Simulation summary

crystal, symmetry, functional, result
tetragonal La5GaTe8, I-4, HSE06, calculated minimum direct energy gap 1.77 eV; calculated band-gap energy (incl. SOC) 1.38 eV; calculated minimum direct band gap with spin-orbit coupling 1.49 eV
Cs2Ge4O7, P-3m1, r2SCAN, calculated minimum direct energy gap 3.88 eV
orthorhombic Mg2SbO2(AsO4), Cmcm, HSE06, calculated minimum direct energy gap 4.39 eV; calculated band-gap energy (incl. SOC) 4.36 eV; calculated minimum direct band gap with spin-orbit coupling 4.37 eV
monoclinic Rb2Y2HfS6, C2/m, r2SCAN+rVV10, calculated minimum direct energy gap 2.71 eV; calculated band-gap energy (incl. SOC) 2.36 eV
monoclinic Tl2Ag2ZrS4, C2/m, r2SCAN, calculated minimum direct energy gap 1.03 eV; calculated band-gap energy (incl. SOC) 1.01 eV
tetragonal Ba8AuBi5, I-4, HSE06, calculated minimum direct energy gap 1.17 eV; calculated band-gap energy (incl. SOC) 0.56 eV; calculated minimum direct band gap with spin-orbit coupling 0.66 eV
orthorhombic NaCuUSe3, Cmcm, r2SCAN, calculated minimum direct energy gap 0.60 eV; calculated band-gap energy (incl. SOC) 0.00 eV
tetragonal LiGeBS4, I-4, HSE06, calculated minimum direct energy gap 4.09 eV; calculated band-gap energy (incl. SOC) 3.67 eV
monoclinic Li2Sc2ZrS6, C2/m, r2SCAN, calculated minimum direct energy gap 2.15 eV
orthorhombic Ca2GeS3, Immm, HSE06, calculated minimum direct energy gap 2.34 eV; calculated band-gap energy (incl. SOC) 2.17 eV
BaAg2SiSe2S2, C2, HSE06, calculated minimum direct energy gap 2.18 eV; calculated band-gap energy (incl. SOC) 1.58 eV
triclinic ordered Rb0.5K0.5CoCl4, P-1, HSE06, calculated minimum direct energy gap 2.53 eV
monoclinic Na3FeO4, P2/c, HSE06, calculated minimum direct energy gap 2.52 eV
tetragonal Al2GeSe, I-42d, r2SCAN, calculated minimum direct energy gap 1.73 eV
monoclinic K4Co3F12, C2/m, HSE06, calculated minimum direct energy gap 3.83 eV
orthorhombic MgTlSb, Pnma, HSE06, calculated minimum direct energy gap 0.94 eV; calculated band-gap energy (incl. SOC) 0.38 eV; calculated minimum direct band gap with spin-orbit coupling 0.81 eV